AlNbMo4 in P-3m1 by HSE06 hybrid DFT -> bulk modulus B 228 GPa
VRhGe (vanadium rhodium germanide) in F-43m by GGA-PBEsol -> elastic stiffness c44 77.97 GPa, polycrystalline Poisson's ratio ν (Hill average) 0.351, speed of sound (longitudinal, polycrystalline) 5.822 km/s, vt (polycrystal) 2.791 km/s, Debye temperature (elastic) 373.5 K